Calculated properties

formula; case; method; remark; thermodynamic energy threshold E_thr at 0 K [eV]
the gas-phase dissociative electron attachment e⁻ + SbCl2(SMe) → SbCl(SMe) + Cl⁻; -; PBE0-D3(BJ)//ωB97X-D3(BJ); not checked against measurements; -0.14
gas-phase dissociative electron attachment e⁻ + c-C4H2F6 → C4H2F5⁻ (SMILES F[C]1CC(F)(F)C1(F)F) + F; parent molecule: 1,1,2,2,3,3-hexafluorocyclobutane; B2GP-PLYP-D3(BJ)//ωB97X-D3(BJ); not checked against measurements; 3.24
gas-phase reaction e + TiCl3(NC4H8) → TiCl3 + NC4H8⁺ + 2e with rearrangement of the cation; ligand: pyrrolidino; r2SCAN-D4//ωB97X-D3(BJ); not checked against measurements; 8.57
the gas-phase ion-pair formation e⁻ + AlMe(iBu) → AlMe⁺ + iBu⁻ + e⁻; -; ωB97M-V//ωB97X-D3(BJ); not checked against measurements; 9.26
the gas-phase dissociative electron attachment e⁻ + C2F → C2 + F⁻; parent molecule: fluoroethynyl radical; ωB97M-V//ωB97X-D3(BJ); "not checked against measurements; unsure, as CCSD(T) disagrees"; 1.71
gas-phase dissociative electron attachment e⁻ + SH(NMe2) → SH⁻ + NMe2; -; CCSD(T)//ωB97X-D3(BJ); not checked against measurements; 0.27
electron ionization of gaseous AsH with loss of a neutral hydrogen atom to leave As⁺ + 2e⁻; -; B2GP-PLYP-D3(BJ)//ωB97X-D3(BJ); "not checked against measurements; an atom's spin-orbit lowering may be too small"; 12.36
SiF2⁺ + SH⁻ channel in the electron-impact ion-pair dissociation of gas-phase SiF2(SH); -; PBE0-D3(BJ)//ωB97X-D3(BJ); not checked against measurements; 10.38
gas-phase dissociative electron attachment e⁻ + HfCl3(OSiMe3) → HfCl3⁻ + OSiMe3; -; PBE0-D3(BJ)//ωB97X-D3(BJ); not checked against measurements; 4.84
ionizing collision of an electron with a free C2H5Cl molecule producing C2H5 + Cl⁺ + 2e; parent molecule: chloroethane; CCSD(T)//ωB97X-D3(BJ); -; 16.45
gas-phase dissociative electron attachment e⁻ + ZnEtI → ZnI + C2H5⁻; -; r2SCAN-D4//ωB97X-D3(BJ); not checked against measurements; 3.03
gas-phase dissociative electron attachment e⁻ + Rh(Me-amd)2 → Rh(Me-amd) + Me-amd⁻; Me-amd: N,N'-dimethylacetamidinato; r2SCAN-D4//ωB97X-D3(BJ); "not checked against measurements; a ground state's spin is unsure"; 2.55
the gas-phase dissociative ionization e⁻ + WO(OH)2 → W(OH)2⁺ + O + 2 e⁻; -; PBE0-D3(BJ)//ωB97X-D3(BJ); not checked against measurements; 14.32
dissociative attachment process e + BI2 → I⁻ + BI in the gas phase; -; PBE0-D3(BJ)//ωB97X-D3(BJ); not checked against measurements; -0.50
gas-phase dissociative ionization e⁻ + HNEtMe → CH2NHMe⁺ + CH3 + 2 e⁻; parent molecule: ethylmethylamine; PBE0-D3(BJ)//ωB97X-D3(BJ); -; 9.27
I-loss channel forming C2F5⁻ in DEA to gaseous C2F5I; parent molecule: pentafluoroiodoethane; PBE0-D3(BJ)//ωB97X-D3(BJ); not checked against measurements; 0.51
gas-phase dissociative ionization e⁻ + Si(OMe)3(OiPr) → Si(OMe)2(OiPr)⁺ + OCH3 + 2 e⁻; -; r2SCAN-D4//ωB97X-D3(BJ); not checked against measurements; 10.99
gas-phase dissociative ionization e⁻ + TiMeCl → TiCl + CH3⁺ + 2 e⁻; -; PBE0-D3(BJ)//ωB97X-D3(BJ); not checked against measurements; 12.64
gas-phase ion-pair formation e⁻ + InMe(OSiH3) → In(OSiH3)⁺ + CH3⁻ + e⁻; -; B2GP-PLYP-D3(BJ)//ωB97X-D3(BJ); not checked against measurements; 9.81
gas-phase dissociative electron attachment e⁻ + SiCpMe3 → SiMe3 + Cp⁻; -; PBE0-D3(BJ)//ωB97X-D3(BJ); not checked against measurements; 1.36
the gas-phase dissociative electron attachment e⁻ + TeCl(SMe) → TeCl + SMe⁻; -; ωB97M-V//ωB97X-D3(BJ); not checked against measurements; 0.36
gas-phase dissociative ionization e⁻ + Se(NEtMe)(OH) → Se(OH)⁺ + NEtMe + 2 e⁻; -; CCSD(T)//ωB97X-D3(BJ); not checked against measurements; 11.45
gas-phase dissociative electron attachment e⁻ + Ga(MeCp) → Ga⁻ + MeCp; -; ωB97M-V//ωB97X-D3(BJ); "not checked against measurements; an atom's spin-orbit lowering may be too small"; 3.32
the gas-phase dissociative electron attachment e⁻ + ZrCl2Br → ZrCl2⁻ + Br; -; CCSD(T)//ωB97X-D3(BJ); not checked against measurements; 3.02
gas-phase dissociative electron attachment e⁻ + BMeI2 → BMeI⁻ + I; -; CCSD(T)//ωB97X-D3(BJ); not checked against measurements; 2.32
gas-phase dissociative electron attachment e⁻ + GaMe(vinyl) → Ga(vinyl) + CH3⁻; -; CCSD(T)//ωB97X-D3(BJ); not checked against measurements; 1.30
gas-phase ion-pair formation e⁻ + VO(OiPr)3 → VO(OiPr)2⁻ + OiPr⁺ (rearranged) + e⁻; -; B2GP-PLYP-D3(BJ)//ωB97X-D3(BJ); not checked against measurements; 8.95
the gas-phase dissociative electron attachment e⁻ + SnCl3(OH) → SnCl3 + OH⁻; -; CCSD(T)//ωB97X-D3(BJ); not checked against measurements; 1.94
gas-phase ion-pair formation e⁻ + BH3(SMe2) → BH2(SMe2)⁺ + H⁻ + e⁻; -; ωB97M-V//ωB97X-D3(BJ); not checked against measurements; 9.08
gas-phase dissociative ionization e⁻ + GaMe(vinyl) → Ga(vinyl)⁺ + CH3 + 2 e⁻; -; r2SCAN-D4//ωB97X-D3(BJ); not checked against measurements; 9.16
gas-phase dissociative ionization e⁻ + InMe(OH) → InMe⁺ + OH + 2 e⁻; -; PBE0-D3(BJ)//ωB97X-D3(BJ); not checked against measurements; 9.71
Zn⁺ + OH⁻ ion-pair channel in electron collisions with gas-phase Zn(OH); -; CCSD(T)//ωB97X-D3(BJ); not checked against measurements; 9.44